{"compound": "rearranged form of bare monoclinic HfO2(001), then modified (added HCl: 0.9 per nm²)", "system": "recoil ejection of OH from the surface, whole OH group kicked along the outward surface normal, 2 O–Hf bonds to the surface, group's O atom 0.94 Å below the topmost atom, 1.06 nm² cell, 0 K", "method": "HSE06 on r2SCAN geometries", "remark": "not checked against measurements", "unrelaxed binding energy of OH (cost of removal as a neutral unit, all atoms fixed) [eV]": 6.21}
{"compound": "Si(111), with one H on each top Si atom, then modified (H replaced by I: 7.8 per nm²)", "system": "recoil ejection of SiI from the surface, kick along the outward normal to the group SiI as a whole, which has 3 Si-Si bonds to the surface and whose Si lies 2.45 Å below the highest atom, 1.15 nm² cell at 0 K", "method": "r2SCAN+rVV10 on r2SCAN geometries", "remark": "the same calculation in r2SCAN missed its lab check on differences between elements' cohesive energies", "unrelaxed binding energy of SiI (cost of removal as a neutral unit, all atoms fixed) [eV]": 6.05}
{"compound": "initially clean Ge(100)-p(2×2) (asymmetric dimers) with 1.6 Br/nm² added", "system": "recoil ejection of GeBr from the surface, GeBr with 3 Ge-Ge bonds to the surface given a translational kick straight out along the normal, its Ge starting 2.18 Å under the highest atom, in a 1.28 nm² cell at 0 K", "method": "PBEsol on r2SCAN geometries", "remark": "the same calculation in r2SCAN missed its lab check on differences between elements' cohesive energies", "unrelaxed binding energy of GeBr (cost of removal as a neutral unit, all atoms fixed) [eV]": 4.49}